DFT results

crystal	space group	case	functional	surface energy γ [J m⁻²]
LSAO (SrLaAlO4)	P2_1/c, #14	(1 0 1) surface plane	r2SCAN	1.1